crystal, case, theory, work function Φ [eV]
Sn3In, "film with its surfaces parallel to the (0001) planes, approximately 11 Å thick, with Ga on the outermost In sites", DFT-LDA, 4.26